Calculated properties

Mg3Zn2Sn (P4/mmm), (110) facet, 9.4 Å film
functional: LDA
E_vac − E_F: 3.89 eV

ZrRuFeSn (P-43m)
functional: HISS
V/N: 15.5 Å3/atom